First-principles data

We ran r²SCAN on HSE06 geometries on silicon substituting for aluminum in α-Al$_2$O$_3$ (charge 0, spin 1/2, about C3 symmetry, nucleus: Al with 6 O at 1.85 to 1.97 Å, 3.14 Å from the atom with the most spin, mean of 3 alike) (remark: this charge is never the stable one; the isotropic part lacks core polarization) and found that its isotropic component of the aluminum-27 hyperfine interaction is 7.72 MHz and its ²⁷Al anisotropic hyperfine constant b (A∥ = a + 2b) is 0.56 MHz.